When tetragonal MnGe2O6 (space group P4_2/mnm, #136) is calculated with r2SCAN+U, the avg. Bader charge (Mn) is 2.08 e, the avg. Bader charge (Ge) is 2.59 e and the avg. Bader charge (O) is -1.21 e.
We ran r2SCAN meta-GGA on hexagonal Zr5CP3 (space group P6_3/mcm, #193) and found that its plasma frequency is 2.48 eV, its RMS Fermi velocity is 2.58 ×10⁵ m/s, its ρ0 × λ is 24.0 ×10⁻¹⁶ Ω m², its lowest Drude plasma frequency is 2.09 eV, its ħω_p (max) is 3.11 eV and its electrical resistivity times electron mean free path (ρ·λ) for transport along the best axis is 16.4 ×10⁻¹⁶ Ω m².
We ran r2SCAN meta-GGA on orthorhombic LaIr5P2 (space group Immm, #71) and found that its average volume per atom is 16 Å³ per atom.
We ran r2SCAN+rVV10 shifted to the HSE06 gap on monoclinic Na2TlAg3Cl6 (space group C2/m, #12) and found that its optical absorption edge at 1 μm⁻¹ (direct transitions only) is 3.97 eV, its calculated excess of the optical onset over the energy gap is 0.47 eV, its optical absorption edge at 10 μm⁻¹ (direct transitions only) is 4.41 eV, its optical absorption coefficient for vertical transitions at a wavelength of 589 nm is 0.00 per μm and its ideal solar conversion efficiency of a 0.5 micron thick PV cell without phonon-assisted absorption is 0.0 %.
We ran r2SCAN meta-GGA on SrLa3Zn2 (space group P4/mmm) and found that its G is 17.0 GPa, its elastic modulus (E) is 42.8 GPa, its lateral contraction ratio ν is 0.26, its ρ is 5.30 g/cm3, its bulk modulus B is 29.0 GPa and its universal anisotropy is 0.34.
When trigonal KPbAsF6 (space group P3, #143) is calculated with r2SCAN+rVV10, the energy spacing of the two uppermost valence bands is 0.62 eV.
We ran HSE06 hybrid DFT on monoclinic Ba2SnBiP (space group P2_1/m, #11) and found that its calculated SOC-corrected band gap is 0.00 eV.
We ran r2SCAN meta-GGA on tetragonal CaYGa2 (space group P4/mmm, #123) and found that its interband part of Im ε(ω) at a photon energy of 3 eV is 10 and its interband part of Im ε(ω) at a photon energy of 5 eV is 4.0.
When CaPdAs2 (space group Cmcm) is calculated with r2SCAN meta-GGA, the interband part of Im ε(ω) at a photon energy of 0.5 eV is 59, the interband part of Im ε(ω) at a photon energy of 0.75 eV is 43, the interband part of Im ε(ω) at a photon energy of 1 eV is 24, the interband part of Im ε(ω) at a photon energy of 1.25 eV is 15, the interband part of Im ε(ω) at a photon energy of 1.5 eV is 13 and the interband part of Im ε(ω) at a photon energy of 2 eV is 9.0.
When orthorhombic Sc2Zn3Al3 (space group Pmmm, #47) is calculated with r2SCAN meta-GGA, the g(EF) is 0.42 per eV per atom.
We ran r2SCAN meta-GGA on monoclinic Eu(SCN)2 (space group C2/c, #15) and found that its depth of the other spin channel's band edge below the valence band maximum is 2.99 eV and its conduction band edge splitting ΔEc between spin channels is 0.25 eV.
We ran r2SCAN meta-GGA on tetragonal Y2Pt3GaGe4 (space group P-4m2, #115) and found that its 4d orbital population per Y atom (occupied states) is 2.0, its barycentre of the filled part of the Y 4d band referenced to the Fermi energy is -2.94 eV, its 5d orbital population per Pt atom (occupied states) is 9.0, its barycentre of the filled part of the Pt 5d band referenced to the Fermi energy is -4.14 eV, its 4s orbital population per Ga atom (occupied states) is 1.0 and its barycentre of the filled part of the Ga 4s band referenced to the Fermi energy is -7.79 eV.
We ran r2SCAN+U+rVV10 on orthorhombic FeBr2Cl (space group Imm2, #44) and found that its magnetization M is 0.0 Bohr magnetons per atom.
We ran r2SCAN meta-GGA on monoclinic YAu8In2 (space group C2/m, #12) and found that its hyperbolic bandwidth is 0.00 eV and its mean interband ε″ (800–2500 nm) is 63.
When CaAu2Al3 (space group C2/m) is calculated with r2SCAN meta-GGA, the nearest-neighbour Au–Al distance is 2.50 Å, the nearest-neighbour Ca–Al distance is 3.20 Å and the nearest-neighbour Ca–Au distance is 3.21 Å.
When rhombohedral CaMnSe2 (space group R-3m, #166) is calculated with r2SCAN meta-GGA, the G is 34.1 GPa, the elastic modulus (E) is 86.1 GPa, the lateral contraction ratio ν is 0.26, the ρ is 4.56 g/cm3, the bulk modulus B is 60.6 GPa and the universal anisotropy is 0.02.